formula  case  method  remark  result
2D In2Se3 (monolayer, structure type α-In2Se3)  -1% equibiaxial strain, relaxation seeded with a polar structure, top/bottom metal coordination 6/4  r²SCAN  not checked against measurements  lattice constant 4.012 Å; thickness between its outer atomic planes 6.79 Å; height of the middle anion above the metals' mean 0.406 Å; out-of-plane 2D polarization (positive upward) -12.07 pC/m; electrostatic potential step (vacuum above minus below) -1.363 V; mean in-plane 2D stress (positive if tensile) -1.08 N/m
a 5-layer stack of WS2 in AbA BcB CbC BcB CaC stacking  sites lettered from the bottom, anions in capitals  rev-vdW-DF2  not checked against measurements  lattice constant (fixed at the lone layer's) 3.170 Å; interlayer binding energy (per interface) 22.71 meV/Å²; electrostatic potential step (vacuum above minus below) -122.3 mV; out-of-plane 2D polarization (positive upward) -1.083 pC/m
a 4-layer stack of BN in Ab Bc Ab Bc stacking  sites lettered from the bottom, anions in capitals  rev-vdW-DF2  not checked against measurements  lattice constant (fixed at the lone layer's) 2.509 Å; interlayer binding energy (per interface) 21.15 meV/Å²; electrostatic potential step (vacuum above minus below) 133.8 mV; out-of-plane 2D polarization (positive upward) 1.185 pC/m
antiparallel bilayer of MoSe2 on WSe2 sliding from AbA BaB to AbA CbC stacking  site order bottom to top, uppercase = anion, coherently strained layers  r2SCAN+rVV10  not checked against measurements  lattice constant 3.303 Å; biaxial strain of the WSe2 layer -0.01 %; biaxial strain of the MoSe2 layer 0.01 %; change in the electrostatic potential step (vacuum above minus below) 1.8 mV; switchable 2D polarization (half the magnitude of the change in the vertical dipole per area) 0.008 pC/m; interlayer binding energy (in AbA BaB stacking) 21.78 meV/Å²
5-layer stack of MoS2 in AbA BaB CbC BcB CbC stacking  stacking notation starts at the bottom, capitals mark anions  r2SCAN+rVV10  -  lattice constant (fixed at the lone layer's) 3.171 Å
5-layer stack of WSe2 in AbA BcB CaC AbA BaB stacking  stacking notation starts at the bottom, capitals mark anions  optB86b-vdW  not checked against measurements  lattice constant (fixed at the lone layer's) 3.297 Å; interlayer binding energy (per interface) 24.99 meV/Å²; electrostatic potential step (vacuum above minus below) -152.5 mV; out-of-plane 2D polarization (positive upward) -1.350 pC/m
a 3-layer stack of H-MoTe2 in AbA BaB AbA stacking  sites lettered from the bottom, anions in capitals  rev-vdW-DF2  not checked against measurements  lattice constant (fixed at the lone layer's) 3.523 Å; interlayer binding energy (per interface) 24.01 meV/Å²; electrostatic potential step (vacuum above minus below) 0.0 mV; out-of-plane 2D polarization (positive upward) 0.000 pC/m
3L-MoSe2 in the AbA-BcB-CbC configuration  stacking notation starts at the bottom, capitals mark anions  r2SCAN+rVV10  -  lattice constant (fixed at the lone layer's) 3.302 Å
mirror-symmetric MoS2/WS2/MoS2 trilayer in the AbA/BcB/AbA configuration  site order bottom to top, uppercase = anion, coherently strained layers  r2SCAN+rVV10  not checked against measurements  lattice constant 3.172 Å; biaxial strain of the MoS2 layer 0.02 %; biaxial strain of the WS2 layer -0.04 %; interlayer binding energy (per interface) 21.84 meV/Å²; electrostatic potential step (vacuum above minus below) 0.0 mV; out-of-plane 2D polarization (positive upward) 0.000 pC/m